{"compound": "Ag8 Sn1", "space_group": "I4/mmm", "system": "(001) face, 8.1 Å thick", "method": "r2SCAN meta-GGA", "remark": "doubtful", "electronic DOS in a window of about ±0.2 eV centered on the Fermi energy [states/eV per atom]": 0.212}
{"compound": "Na2PtSe2", "space_group": "Cmc21", "system": "Li substituting for Na (8-fold site), 1 in 12", "method": "GW (G0W0 from HSE06)", "calculated widest band gap in the vicinity of the Fermi level [eV]": 2.274, "calculated energy gap between occupied and unoccupied states [eV]": 2.274}